DFT (r2SCAN) run on Sc2Ta3Ir5 (space group #10) finished: volume = 16 Å³/atom
r2SCAN+rVV10 run on Sc2SiTe5 (space group #2), spin-paired calculation finished: volume = 30 Å³/atom
r2SCAN+rVV10 run on ZnGa3ON3 (space group #1) finished: volume = 11 Å³/atom
r2SCAN+U run on Mg2MnGa2V3O2(PO4)4(OH)F (space group Pm) finished: volume = 12 Å³/atom
hybrid DFT (HSE06) run on Ba3Re2O9 (space group C2) finished: volume = 14 Å³/atom
r2SCAN+U run on NiFe10O16 (space group #20) finished: volume = 11 Å³/atom
r2SCAN+rVV10 run on Bi3GaTe6 (space group Cm) finished: volume = 34 Å³/atom
r2SCAN+rVV10 run on Sn3O2 (space group #166) finished: volume = 20 Å³/atom
r2SCAN+rVV10 run on Fe2PdS4 (space group #65) finished: volume = 17 Å³/atom
DFT (r2SCAN) run on Tm4Se3S3 (space group #199) finished: volume = 26 Å³/atom
DFT (r2SCAN) run on CrMoN2 (space group #160) finished: volume = 10 Å³/atom
DFT (r2SCAN) run on YWN3 (space group #61), spin-paired calculation finished: volume = 15 Å³/atom